V at the (11-22)[1-100] symmetric tilt grain boundary in hcp Ru, most stable site, one solute atom per 0.95 nm² by DFT (r2SCAN) -> d_min(V-Ru) at the V solute 2.44 Å, q_Bader of the V solute 1.15 e, Voronoi volume V_V of solute V 13.7 Å³